When a (101) slab of tetragonal BaNi2As2 (I4/mmm) (film thickness 11.6 Å) is calculated with PW91, the density of states within about 0.2 eV of the Fermi level is 0.690 states/eV per atom.

We ran GGA-PBEsol on CoPtNi (P3m1) and found that its density of states within about 0.2 eV of the Fermi level is 1.137 states/eV per atom, its mean Fermi velocity is 3.369 10⁵ m/s, its spin polarisation near the Fermi level is -69.83 %, its largest spin moment on one atom is 1.884 μB, its shear modulus (Hill average) is 115.6 GPa and its Young's modulus (Hill average) is 300.1 GPa.

When YSc3Si6N8O6 (Cm) is calculated with LDA (remark: doubtful: it includes the strain energy of another functional's geometry), the formation energy is -2.48 eV per atom.

We ran LDA on the (11-20) surface of TaNbN2 (P-6m2) (4.4 Å film) (remark: doubtful: it includes the strain energy of another functional's geometry) and found that its surface energy is 3.81 J/m².

We ran r2SCAN+rVV10 on the (11-20) surface of Ga2S3 (R-3) (12.4 Å film) (remark: doubtful: the cells may differ in a second way, such as a distortion that only some of them made, so their differences needn't come from the stated change) and found that its ionization potential is 6.63 eV.

We ran LDA on a nanosheet of Sb4SSe2Te3 (remark: doubtful) and found that its electron affinity is 4.46 eV.

When a substitutional Ge impurity at the As site (Ge(As)) in lithium iron arsenide (LiFeAs) (P4/nmm) (1 in every 8 substituted) is calculated with GGA-PBEsol (remark: doubtful), the substitution energy is 0.80 eV.

When CrZnTe2 (R-3m) is calculated with GGA-PBEsol (remark: not the ground state), the volume is 22.2 Å³ per atom.

When a (100) slab of rutile germanium dioxide (P42/mnm) (film thickness 11.2 Å) is calculated with GGA-PBE, the ionization potential is 8.28 eV.

We ran r2SCAN+D3(BJ) on a (100) slab of BaCu2As2 (I4/mmm) (film thickness 8.4 Å) and found that its surface energy is 0.88 J/m².

When a (110) slab of niobium phosphide (NbP) (I41md) (film thickness 8.2 Å) is calculated with GGA-PBEsol, the ionization potential is 4.01 eV.

We ran GGA-PBE on a (110) slab of gallium antimonide (GaSb) (P4/mmm) (film thickness 5.8 Å) and found that its calculated band gap is 0.00 eV. When bulk GaSb (zinc blende, F-43m) is measured, the band gap is 0.73 eV (300 K, direct).

When a (11-20) slab of CdHgSTe (P3m1) (film thickness 4.3 Å) is calculated with GGA-PBE, the ionization potential is 5.44 eV.

When RuIrPtNiAl4 (Pmmm) is calculated with GGA-PBE, the volume is 13.5 Å³ per atom.

When a substitutional Ta impurity at the Nb site (Ta(Nb)) in L12 NbCo3 (Pm-3m) (1 in every 8 substituted) is calculated with GGA-PBEsol, the substitution energy is -0.24 eV.

We ran PBE+D3 on a neutral native Si interstitial (Si(i)) in 4H-silicon carbide (32 atoms per supercell) and found that its calculated widest gap near the Fermi level is 0.307 eV and its calculated gap between filled and empty levels is 0.000 eV. Experimentally, undoped SiC (4H, P63mc) has a band gap of 3.2 eV (300 K).